anti-K2NiF4-type K₄OBr₂, (100) surface, 7.7 Å thick film | vdW-DF2 | ionisation energy: 3.03 eV
Li₂PdI₆, K(Li) in a sheet, 1 of 8 replaced | DFT-PBEsol | ionisation energy: 6.10 eV
Ag₄SiSe₄ (Cm), (010) surface, 8.8 Å thick film | hybrid DFT (HSE06) | ionisation energy: 5.98 eV
RbAg₃Se₂ (C2/m), (100) surface, 15.0 Å thick film | hybrid DFT (HSE06) | ionisation energy: 4.32 eV
HfSn₄S₉Se, neutral Se(S) (site 3 of 9) in a sheet, 30-atom host supercell | DFT (r2SCAN) | ionisation energy: 6.50 eV
Pb₇S₂Se₂Te₃ (P1̄), (110) surface, 8.5 Å thick film | AM05 | ionisation energy: 4.66 eV
Ga₂AsBi (I4̄2d), (110) surface, 6.4 Å thick film | EV93 | ionisation energy: 4.08 eV
CaInO₂Cl (C2/m), (100) surface, 10.8 Å thick film | DFT-PBEsol | ionisation energy: 6.45 eV
In3As2Sb (Cmc21), (110) surface, 4.3 Å film | DFT-PBEsol | ionisation energy: 5.21 eV
Ge₃N₄, (0001) film, approximately 8 Å thick | hybrid DFT (HSE06) | ionisation energy: 6.75 eV
CoCl₃ (P3̄1m), sheet, 3L | hybrid DFT (HSE06) | ionisation energy: 8.28 eV
Sr₂CaI₆ (C2/m), sheet, 1 layer thick | HSE06+D3 | ionisation energy: 7.55 eV
Cs₂MoOCl₅ (I4mm), (100) surface, 10.7 Å thick film | hybrid DFT (HSE06) | ionisation energy: 6.71 eV
InGa₂BAs₄ (R3m), (112̄0) surface, 7.8 Å thick film | DFT (r2SCAN) | ionisation energy: 5.07 eV
SnPt₂S₂Se₄ (C2/m), sheet, 1 layer thick | optB88-vdW | ionisation energy: 6.10 eV
In₄GaAs₅ (I4̄), (100) surface, 19.0 Å thick film | DFT-PBEsol | ionisation energy: 4.73 eV
Hf₃SnSe₈ (P2/m), sheet, 1 layer thick | HISS | ionisation energy: 6.64 eV
YInI₆ (C2), sheet, 1 layer thick | r2SCAN+D3(BJ) | ionisation energy: 6.77 eV
Fr4RbBr5 (Immm), (010) surface, 10.9 Å film | optPBE-vdW | ionisation energy: 5.69 eV
Rb₂NiH₄, (100) film, ~9 Å thick, indexed on the ordered crystal's axes | DFT (r2SCAN) | ionisation energy: 3.29 eV
In₂Te₅(II) (C2/c), sheet, 2L | HSE06+D3(BJ) | ionisation energy: 5.49 eV
GaTeSiAs (P3m1), sheet, 4L | r2SCAN+D4 (remark: doubtful) | ionisation energy: 5.52 eV
BeZnTe2 (Pna21), (010) surface, 8.2 Å film | rSCAN | ionisation energy: 5.74 eV
CdHg₂SeTe₂ (Imm2), (100) surface, 4.5 Å thick film | DFT (r2SCAN) | ionisation energy: 5.38 eV
Tl₂HgSnTe₄ (I4̄2m), (100) surface, 8.4 Å thick film | WC | ionisation energy: 5.32 eV
SrNiF₄, (010) film, ~7 Å thick, indexed on the ordered crystal's axes | DFT (r2SCAN) (remark: not the ground state) | ionisation energy: 6.56 eV
monoclinic NaSbS2 (C2/c), (001) surface, 14.2 Å film | hybrid DFT (HSE06) | ionisation energy: 5.10 eV
ScSbSe₂Te (Cm), sheet, 1 layer thick | HSE06+D3(BJ) (remark: doubtful) | ionisation energy: 5.41 eV
CsRbTe₃ (Cmc2₁), (110) surface, 6.8 Å thick film | hybrid DFT (HSE06) | ionisation energy: 4.31 eV
BaSF (C2/m), (100) surface, 11.7 Å thick film | DFT-PBEsol | ionisation energy: 3.32 eV
Ag₂CdGeSe₂Te₂ (Fmm2), (110) surface, 15.3 Å thick film | DFT (r2SCAN) | ionisation energy: 5.39 eV
BaMg₂O₃ (Immm), (100) surface, 3.5 Å thick film | DFT (r2SCAN) | ionisation energy: 4.44 eV